monoclinic YCu₂As₂O₄Te₂ (space group C2/m, no. 12) by r2SCAN meta-GGA => interband ε2 (3 eV) 4.5, interband ε2 (5 eV) 6.7
trigonal Mg₂In₂Te₅ (space group P3̄m1, no. 164) by r2SCAN+SOC => valence spin splitting 0.00 meV, valence spin splitting coefficient α 0.00 eV Å, conduction spin splitting 0.00 meV, conduction spin splitting coefficient α 0.00 eV Å
Hf2Pd9Zn (space group P4/mmm) by r2SCAN meta-GGA => interband ε2 (3 eV) 18, interband ε2 (5 eV) 7.7
K2SrF4 (space group Pbam) by r2SCAN meta-GGA => distance to the next valence band 0.00 eV